Calculated properties

formula	symmetry	system	functional	remark	result	observed
Ga5N2P3	Imm2	-	GGA-PBEsol	-	E_f -0.31 eV atom⁻¹	-
ZnSr₂O₂Br₂	C2/m	-	r2SCAN-L	-	mean atomic volume 22.0 Å3/atom	-
AuAgCl₄	C2/c	(001) biaxial strain, ε = +1%	r2SCAN+D3(BJ)-ATM+SOC	-	strain energy per atom 0.232 meV atom⁻¹; average in-plane stress (tensile positive) 0.143 GPa	-
Zr₂CO	R3̄m	at 4 gigapascals	MS0	-	density of electronic states g(E) within roughly 0.2 eV on either side of the Fermi level 0.270 states/eV per atom; Fermi-surface average of vF 6.842 10⁵ m/s	-
double perovskite TaLa₂NaO₆	-	+1.5% [010]/[100] shear strain	GGA-PBEsol	without LO-TO splitting	maximum zone-center phonon frequency (no LO-TO splitting) 725 cm⁻¹	-
Te	P3₁21	+3% [0001]/[11̄00] shear strain	HSE03	-	calculated lowest direct band-gap energy E_dir 0.720 eV; strain energy per atom 2.619 meV atom⁻¹; shear stress 0.820 GPa	unstrained Te (P3121): band gap 0.33 eV (0 K, direct)
BiCaSrSbO₆	R3	-	r2SCAN+D4	-	calculated energy band gap 2.95 eV	-
In2TeS	Pmn21	-1% uniaxial strain along [001]	r²SCAN	-	unit-cell parameter a 4.207 angstrom; b lattice parameter 5.252 angstrom; lattice constant c 10.94 angstrom; volumetric mass density 5.349 g/cm³; average nearest-neighbor distance 2.616 angstrom; d_min(S–first shell) 2.518 angstrom	-
Hf₃Se₅Te	P3m1	-	r2SCAN+D3(BJ)	-	E_f -1.45 eV atom⁻¹	-
RbBrF₂	R3̄m	(0001) biaxial strain, ε = -1.5%	GGA-PBEsol	-	εs 5.3	-
Sn₂Cu₅Au	Amm2	-	MACE-MPA-0 (machine-learned potential)	-	K0 99 GPa	-
ordered TiSSe₀.₅Te₀.₅	P3m1	cell parameters taken from Zr₂S₂SeTe	rVV10	without LO-TO splitting	maximum zone-center phonon frequency (no LO-TO splitting) 274 cm⁻¹	-
IrRh2Pt	I4/mmm	-	MACE-MPA-0 (machine-learned potential)	-	lowest Γ-point phonon frequency excluding acoustic modes (imaginary reported as negative) 119.4 cm⁻¹	-
Al₃P₂As	I4̄m2	-	PET-MAD-S 1.6 (machine-learned potential)	without LO-TO splitting	maximum zone-center phonon frequency (no LO-TO splitting) 444 cm⁻¹	-
Ba₄SbICl₄	Cm	+1% axial strain in the [010] direction	TPSSh	-	calculated lowest direct band-gap energy E_dir 2.365 eV	-
PdZrHg	P4/nmm	-	rMS-RPBEl	-	density of electronic states g(E) within roughly 0.2 eV on either side of the Fermi level 0.540 states/eV per atom	-
ZrSe	Cmcm	-	GGA-PBEsol	-	intrinsic resistivity at 300 K 27.6 μΩ·cm	-
ordered Mg₀.₂₅Zn₀.₇₅O	Amm2	-	r2SCAN+D3(BJ)	doubtful: it includes the strain energy of another functional's geometry	E_f -1.96 eV atom⁻¹	-
ordered Mg₀.₂₅Cd₀.₇₅S	P3m1	-1.5% axial strain in the [0001] direction	HSEsol	-	mean atomic volume 23.9 Å3/atom	-
NiLiHf	I4mm	-	GGA-PBEsol	without LO-TO splitting	maximum zone-center phonon frequency (no LO-TO splitting) 514 cm⁻¹	-
AlRbC₂O₆	R3̄	-	r²SCAN	-	electron effective mass m* 1.39 mₑ	-
SnCdHg3S5	R3m	-	BLYP	doubtful: the gap is so narrow that the bands may be crossed or inverted	calculated energy band gap 0.14 eV	-
Mg3SSe2	Immm	-	r²SCAN	-	ΘD (elastic) 447.4 K	-
Al₃AsSb₂	Imm2	-	PET-MAD-S 1.6 (machine-learned potential)	-	lowest Γ-point phonon frequency excluding acoustic modes (imaginary reported as negative) 67.51 cm⁻¹; κl,avg (300 K) 34.69 W/(m·K); average κL at 300 K (isotopically pure) 35.43 W/(m·K)	-
HfZnO₃	R3̄	-	HSE06+BSE	-	refractive index at 589 nm including excitonic effects 2.175	-
LuIn3C6N12	R3	-	r2SCAN+SOC	-	calculated energy band gap 2.94 eV	-
ordered ZnSnAs₀.₅Sb₁.₅	C2	-	HSE	-	electron effective mass m* 0.03 mₑ	-
BiCuLi₂	Cmcm	-	HSE	-	lowest Γ-point phonon frequency excluding acoustic modes (imaginary reported as negative) 39.28 cm⁻¹	-
InAuTi	F4̄3m	-	GGA-PBEsol	doubtful	εs 31.2	-
InCo₅	P6̄2m	-	GGA-PBEsol	-	K0 185 GPa	-
Al₃AuSc₂	R3̄m	-	MACE-MPA-0 (machine-learned potential)	without LO-TO splitting	maximum zone-center phonon frequency (no LO-TO splitting) 401 cm⁻¹	-
Mg2Zn2STe3	Pmm2	-	r²SCAN	-	maximum first-shell S–neighbour separation r_max 2.473 angstrom	-